Simulation summary

We ran r²SCAN+rVV10 on Sc- and H-doped o-ZrO2 (Pca2₁), Sc on 6.25% of cation sites and H on 3.12% of anion sites (stress-free, one quasi-random Zr30Sc2O62H2 cell, uniform polarization reversal with the polar and spacer layers swapping roles) (remark: not checked against measurements; the band's highest image may be no saddle; another path to the same state is lower) and found that its energy barrier for polarization reversal is 119.3 meV per formula unit. When a B dopant on a Mg site neighboring an O-site vacancy (BMg–VO) in magnesium oxide (space group Fm-3m, #225) (charge 0, spin 1/2, about Cs symmetry, nucleus: O with 1 B at 1.50 Å and 5 Mg at 2.09 to 2.40 Å, 1.5 Å from the atom with the most spin, mean of 2 alike) is calculated with DD-PBE0 on HSE06 geometries, the ¹⁷O A_iso is -18.4 MHz, the anisotropic ¹⁷O hyperfine coupling constant b (A∥ = a + 2b) is -6.50 MHz, the e²qQ/h for ¹⁷O is -4.10 MHz and the integrated spin magnetization in the atom's Voronoi volume is 0.025 electrons.